Calculated properties

[r2SCAN meta-GGA] Y6PdSe5 (space group C2/m): width of the hyperbolic region = 0.00 eV, average imaginary part of the interband relative permittivity (800–2500 nm) = 29